Calculated properties

## bare Mo(110), Mo(CO)6 adsorbed on a full inhibitor layer of 3-hexyne (bound by hexyne → C6H9* + ½ H2; 3.3 per nm²), less one molecule per cell,, 1.54 nm² cell
r2SCAN+rVV10 results
shortest distance from the molecule's O to the surface's Mo: 2.40 Å
vertical position of the precursor's Mo atom relative to the topmost non-hydrogen atom of the unperturbed layer, positive above: 1.9 Å
net molecular charge in the adsorbed state (Bader partitioning): -0.18 e